DFT results

With r2SCAN meta-GGA, we obtain for the (100) surface of Sr3SiO (space group Pnma) an E_ad (intact CH4, r2SCAN) of -0.11 eV.